Calculations on ZnRhHf$_4$ (P4/mmm) with PBEsol yield a mean density of states in a window of roughly ±0.2 eV centred on E$_F$ of 0.633 states/eV per atom, a G$_{VRH}$ of 60.58 GPa, an E$_{Hill}$ of 158.2 GPa, an elastic stiffness constant C$_{11}$ of 210.6 GPa, an elastic stiffness constant C$_{12}$ of 105.2 GPa and an elastic stiffness constant C$_{13}$ of 109.0 GPa.
With HSE06, we obtain for Al$_4$Cu$_2$Ag (I4/mmm) (remark: doubtful: it includes the strain energy of another functional's geometry) a formation energy per atom of 0.00 eV per atom.
Calculations on ZrTaTi2Ge2 (P4mm) with r²SCAN yield a formation energy per atom of -0.64 eV per atom.
Calculations on Nb$_4$TeS (Imma) with OFR2 (remark: doubtful: it includes the strain energy of another functional's geometry) yield a ΔE$_{mix}$ vs. P4/nmm Nb$_2$Te and P4/nmm Nb$_2$S of -9.369 meV/atom.
With SOGGA, we obtain for NiPt$_2$Mo (P4/mmm) a net spin moment of 0.30 Bohr magnetons per atom.
With PBEsol, we obtain for In$_3$NPAs (Imm2) a G$_{VRH}$ of 30.36 GPa, an E$_{Hill}$ of 80.47 GPa, a Poisson's ratio (Hill) of 0.325, a Vickers hardness predicted by an empirical model of 4.585 GPa, an isotropic aggregate V$_P$ of 4.525 km s⁻¹ and a transverse sound velocity v$_t$ of the polycrystalline aggregate of 2.303 km s⁻¹.
Calculations on Zn$_4$WHf (F$\bar{4}$3m) with LDA yield a mean density of states in a window of roughly ±0.2 eV centred on E$_F$ of 0.428 states/eV per atom.
Calculations on Ca$_4$Ba$_3$O$_7$ (Immm) with r²SCAN+D4 yield a harmonic average of the effective mass of holes over crystal directions of 0.906 m_0.